Calculated properties

amorphous In-Zn mixed oxide with a molar In-to-Zn ratio of 2:1, In atom (with a share of the trapped electrons; neighbours O at 2.09, 2.16, 2.25 and 2.28 Å; nearest metal In at 2.84 Å; 1.96 Å from the defect) at an O vacancy (charge 0; the missing O was bonded to 4 In; nearest metals In at 1.4 Å, In at 2.0 Å, In at 2.4 Å, In at 2.8 Å and Zn at 3.7 Å) by r2SCAN (remark: not checked against measurements; a learned potential made the glass; with the core hole its sign may differ) -> ΔEB(In 1s, initial state) with respect to the pristine-film In average 0.34 eV, In 1s binding energy shift in the initial-state approximation, relative to the same atom without the defect 0.34 eV
HfZrO₄ (HZO) (Cmmm, no. 65), substitutional Mn on the Zr site by DD-RSH-CAM -> nearest-neighbor Mn-O distance (charge state 0) 1.95 Å, off-centre displacement of the Mn atom at charge 0 0.01 Å, nearest-neighbor Mn-O distance (charge state -1) 2.00 Å, off-centre displacement of the Mn atom at charge -1 0.00 Å, nearest-neighbor Mn-O distance (charge state -2) 2.18 Å, off-centre displacement of the Mn atom at charge -2 0.00 Å
GaP (gallium phosphide), Ti interstitial migration, path: the lowest for long-range travel, charge +1 by r2SCAN (remark: not checked against measurements) -> diffusion barrier 1.77 eV, migration volume (positive if pressure raises the barrier) 10.2 Å^3, minimum ∂Em/∂ε_biax over orientations, (001) plane, tensile strain positive -66 meV/%, rate of change of the diffusion barrier with equibiaxial tensile strain in the (001) plane, highest value over orientations -60 meV/%, (∂Em/∂ε)_min over orientations, uniaxial stress along [110], tension positive -63 meV/%, maximum strain derivative of the migration barrier over orientations, uniaxial stress along [110] (tensile strain positive) 4 meV/%
amorphous indium gallium zinc oxide with an atomic ratio of In:Ga:Zn = 2:1:3, O atom (bonded to 1 In, 1 Ga and 2 Zn at 1.89 to 2.31 Å), defect-free, melt-quenched sample 7 by r²SCAN with semicore states (remark: such values missed their lab check; a learned potential made the glass) -> C_Q(¹⁷O) -2.04 MHz
SiO₂(101) (α-cristobalite), 4.9 nm⁻² single silanols + 4.9 nm⁻² added HCl, one impact of a neutral 25 eV Ar atom, incident along the normal, aimed at a point 0.1 Å from the highest Si atom, on a line that passes 1.42 Å from Cl 2.3 Å above the top and 0.07 Å from H 0.8 Å above the top, slab at 0 K, at the moment of the greatest force on the projectile by PBEsol on r²SCAN geometries (remark: not checked against measurements; one trajectory, not a mean) -> system potential energy measured from that of the unperturbed target and the free projectile 5.30 eV
aqueous conversion of [Y(C2O4)2(H2O)4]⁻ (dodecahedral, singlet, ligand bound by 4 carboxyl O) to [Y(C2O4)2(H2O)5]⁻ (tricapped trigonal prismatic, singlet, ligand bound by 4 carboxyl O), balanced by liquid water; ligand, in any protonation state: oxalate by ωB97M-V/SMD//B3LYP-D4 with 12 explicit outer waters and a learned potential's vibrations (remark: not checked against measurements; unsure by about 10 kJ/mol) -> standard Gibbs energy change (ΔG°, 25 °C) 24.0 kJ mol⁻¹
monoclinic ZrO₂(1̄11) hydroxylated to 4.5 bridged OH groups/nm², C atom (bonded to 3 H and C; one of 2 alike) of intact adsorbed iPrOH, surface coverage 0.75 nm⁻² by r²SCAN ΔSCF on r²SCAN+rVV10 geometries (remark: not checked against measurements; a bond of the surface opens) -> C 1s CLS referenced to C bonded to 3 H and C in the free iPrOH molecule, mean of 2 such atoms -0.80 eV, initial-state part of the C 1s shift (relative to C bonded to 3 H and C in gaseous iPrOH, a mean over 2 such atoms) 0.43 eV, final-state (screening) part of the C 1s shift (relative to C bonded to 3 H and C in gaseous iPrOH, a mean over 2 such atoms) -1.23 eV
amorphous HfO2 with 6.7 OH per nm², surface O atom (bonded to Hf, and to Al of the adsorbate; 0.1 Å below the adsorbate-free surface's top heavy atom) beside the adsorbed product of the step O-H* + AlMe2(OiPr) → O-AlMe(OiPr)* + CH4, coverage 0.84 per nm² by HSE06 ΔSCF on r²SCAN+rVV10 geometries (remark: its lab check passed, but had no case like this; one small patch, and a learned potential made the glass; the product may have lower forms) -> binding energy Eb of the oxygen 1s level with respect to the vacuum level of the surface without adsorbates (calibrated to one measured line) 534.22 eV, O 1s CLS relative to the substrate component -0.13 eV
carbon-doped InAlP₂ (P-4m2) containing 6.8×10²⁰ cm⁻³ of substitutional C_Al (6.25% of that sublattice), ordered alloy, charge-neutral dopants repeated periodically, cell at the pristine-host r2SCAN lattice, dopant site symmetry m (Cs), spin-orbit omitted by TASK on r²SCAN geometries (remark: not checked against measurements; another form is close in energy, and other methods may prefer it; other states lie between the host-like edges) -> calculated energy gap between the highest occupied and lowest unoccupied bands of the doped cell on the k-point mesh 0.914 eV
melt-quenched amorphous InGaZnO₄ (quench rate 3 K/ps), In atom (neighbours O at 2.03, 2.11 and 2.18 Å; H at 1.77 Å; nearest metal In at 3.06 Å; 1.77 Å from the defect) at an O vacancy with one H 2.5 Å away (charge 0; as H on metal; the missing O was bonded to 3 In; the metals nearest to the vacant site are In at 2.1 Å, In at 2.1 Å, In at 2.2 Å, Zn at 2.9 Å and Ga at 3.5 Å) by LAK on r²SCAN geometries (remark: a learned potential made the glass; it may ionize in a larger cell; this form is never the stable one in HSE06) -> integrated s spin density within the atom's PAW sphere 0.012 electrons, p-orbital spin population in the atom's PAW sphere 0.026 electrons, d-projected spin population within the atomic PAW sphere 0.010 electrons
interstitial F in the subsurface of Si-terminated TaSi₂(101̄2), least tightly bound of 10 adsorbed F per cell (9.8 per nm²), incorporated at its most favorable site 2.15 to 4.3 Å into the slab, with the others kept on the surface by rev-vdW-DF2 (remark: the layer reconstructs the surface, and other reconstructions may be lower; metastable, as a structure with a displaced host atom lies lower) -> magnitude of the largest host-atom displacement from all F in the simulation cell 1.25 Å, E_strain of the host lattice (whole cell, due to all F atoms) 5.13 eV
W(110), with half a layer of O in threefold hollows (2×1), reaction MeOH → OMe* + H* (dissociative adsorption), 1.13 nm² cell by RPBE//r²SCAN+rVV10 (remark: r2SCAN+rVV10 missed its lab check on barriers) -> forward reaction barrier from the adsorbed state 0.35 eV, transition-state energy relative to the separated reactants 0.26 eV, activation energy of the reverse reaction 0.22 eV
bixbyite indium oxide (Ia3̄, no. 206), substitutional N on the O site, charge state +3, C1 symmetry by r2SCAN -> length of the defect's N-O bond 1.271 Å, net μ_spin 2 Bohr magnetons
amorphous In-Zn mixed oxide with a molar In-to-Zn ratio of 1:3, Zn atom (bonded to 4 O; 3.63 Å from the defect) at an O vacancy (charge +2; the missing O was bonded to 4 Zn; nearest metals Zn at 1.8 Å, Zn at 1.9 Å, Zn at 2.0 Å, Zn at 2.1 Å and Zn at 3.0 Å) by r2SCAN (remark: not checked against measurements; a learned potential made the glass; without the cell's charged background, about 0.2 eV higher per unit of positive charge; with the core hole its sign may differ) -> ΔEB(Zn 1s, initial state) with respect to the pristine-film Zn average 0.26 eV, Zn 1s binding energy shift in the initial-state approximation, relative to the same atom without the defect 0.57 eV
vacant Si site near the interface of SiO₂ on 4H-SiC(11̄00), interface 2, site 1.1 Å inside 4H-SiC, with 3 C and 1 O nearest neighbours bonded by r2SCAN (remark: one site in one model; a metastable level in HSE06; the defect moves or rebonds away from this site; includes a wider rearrangement of the stack; its rebonding leaves an atom further out short of a bond; a broken-symmetry spin state; the same calculation in HSE06 missed its lab check) -> 0/-1 CTL referenced to the 4H-SiC VBM 1.52 eV
perovskite SrHfO3 with 6 Sn for Hf in 8 formula units, one quasi-random cell, stress-free, space group P-1, pseudocubic axes a ≤ b ≤ c, single domain at 0 K and fixed strain by LDA (remark: the same calculation in r2SCAN+rVV10 missed its lab check) -> smallest eigenvalue of the static dielectric tensor 16.7, second-largest principal static dielectric constant 18.3, static dielectric constant εs (largest principal component) 18.9